Computed values

[LDA on r2SCAN+rVV10 geometries] W/o-Hf0.5Zr0.5O2/W stack in short circuit ((001)-oriented Pca2_1 film, (110)-oriented metal), 8 cation planes thick, ordered alloy, bcc W strained to fit the film, abrupt single-domain model, polarization counted from cubic fluorite, with 1 O removed for each outermost cation at its top interface, polarized away from the top interface (remark: not checked against measurements; includes any change in the interface's reconstruction): O extraction energy from the stoichiometric interface (μ_O from O2 at 0 K, no correction applied) = 4.71 eV per O removed